Computed values

HSE06 (partly with r2SCAN force constants) + T-matrix and Boltzmann transport predicts that a Pb-for-Ga substitution (PbGa) in rhombohedral GaInZnO4 [#160] (ordered host, 1×10²⁰ defects per cm³ in charge state +1, excluding free-carrier scattering) (remark: the same calculation in r2SCAN missed its lab check on dopants that give free carriers; the defect's scattering is probably a little low; the real, disordered material conducts heat much less well) has a mean phonon-defect scattering rate (0.5 THz) of 0.029 ns⁻¹, a mean phonon-defect scattering rate (1 THz) of 0.60 ns⁻¹, a mean phonon-defect scattering rate (1.5 THz) of 5.3 ns⁻¹, a mean phonon-defect scattering rate (2 THz) of 29 ns⁻¹, a mean phonon-defect scattering rate (3 THz) of 55 ns⁻¹ and a mean phonon-defect scattering rate (4 THz) of 40 ns⁻¹. r2SCAN+rVV10 gives Ti dopant at the coincidence-site-lattice interface between Ir(111) and two stacked graphene sheets (0.83 nm² per solute atom, 13:16 coincidence of surface unit cells, 13.9° in-plane rotation, strain in graphene of -0.5% and -0.5%) (remark: not checked against measurements; an idealized interface, with no sites tried inside the graphene) a free-surface segregation energy from a substitutional site in bulk Ir (negative if bound) (solute on the graphene fracture surface) of 6.22 eV. LAK on r2SCAN geometries gives an O atom (bonded to 2 Ga and 1 Zn; 2.72 Å from the defect) at an O vacancy holding two H (charge +2; as one H on metal and a hydroxyl; the missing O was bonded to 2 Ga and 2 Zn; nearest metals Ga at 1.7 Å, Ga at 2.3 Å, Zn at 2.4 Å, Zn at 2.5 Å and Ga at 3.5 Å) in amorphous Ga-Zn oxide (Ga:Zn = 2:1) (remark: such values missed their lab check; a learned potential made the glass) a quadrupole coupling C_Q of ¹⁷O of 4.50 MHz. harmonic transition-state theory on optB88-vdW//rev-vdW-DF2 predicts that the surface reaction CH3CH2OH_ads → CH3CHOH_ads + H_ads on Rh(111) with 3.0 × 10¹⁴ cm⁻² of preadsorbed CH2CHCH2 (surface cell area 1.01 nm²) (remark: the same calculation in rev-vdW-DF2 missed its lab check on clean surfaces' barriers; any barrier to entering the layer is left out) has a log10 of the reaction probability per collision from the gas (300 °C, if the layer doesn't block it) of -4.2. ωB97M-V/SMD//B3LYP-D4 with 12 explicit outer waters and a learned potential's vibrations gives the aqueous conversion of [Cd(C2H7NO)2(H2O)2]²⁺ (octahedral, singlet, ligand bound by 2 alcohol OH and 2 amine N, protonated at coordinated alcohol O ×2) to [Cd(C2H7NO)2(H2O)4]²⁺ (pentagonal bipyramidal, singlet, ligand bound by 1 alcohol OH and 2 amine N, protonated at alcohol O and coordinated alcohol O) (balanced by liquid water; ligand, in any protonation state: ethanolamine) (remark: not checked against measurements; unsure by about 10 kJ/mol) a standard Gibbs energy change at 25 °C of 25.0 kJ/mol. r2SCAN+rVV10//rev-vdW-DF2 gives AlCp adsorbed on Al-terminated NiAl(100) (remark: the same calculation in rev-vdW-DF2 missed its lab check on binding energies; an adsorbate's ring lies on the surface, and has nearly left its metal) a harmonic free energy of adsorption at 10 Pa (200 °C) of -1.46 eV, a harmonic free energy of adsorption at 10 Pa (300 °C) of -1.17 eV and a harmonic free energy of adsorption at 10 Pa (400 °C) of -0.89 eV. binary-encounter-Bethe (BEB) theory on G0W0 levels//ωB97X-D3(BJ) predicts that gaseous SiOClBr (name: bromochlorooxosilicon) (remark: this method missed its lab check) has a peak total electron-impact ionization cross section of 11.2 Å². LC-ωPBE-D3(BJ)/SMD//B3LYP-D4 predicts that H3O⁺-mediated Cd–S bond hydrolysis in Cd(OH)(H2O)2–SH (CdS cluster model) in aqueous solution (with 3 extra water molecules treated explicitly, 1 mol L⁻¹ etchant, via hydrolysis) (remark: this method missed its lab check; the change with temperature is unreliable; the metal has fewer neighbors than in many solids, so may react far more easily than its film; the metal may hold too few waters; ωB97M-V's barriers on metals are below measured ones) has a log10 of the Eyring rate per bond in s⁻¹ (80 °C, 1 mol/L of etchant) of 4.6 and a log10 of the Eyring rate per bond in s⁻¹ (160 °C, 1 mol/L of etchant) of 6.1.